PBEsol ΔSCF on r2SCAN+rVV10 geometries gives a C atom (bonded to 3 H and S) of intact adsorbed MeSO3H on hydroxylated (-111) surface of monoclinic ZrO2 with 4.5 bridging OH groups per nm² (coverage 0.75 per nm²) (remark: not checked against measurements; at best metastable, as a reacted form is lower; a bond of the surface opens) a C 1s core-level shift (CLS) referenced to C with 3 H and one S as bonded neighbors in the free methanesulfonic acid molecule of -1.68 eV.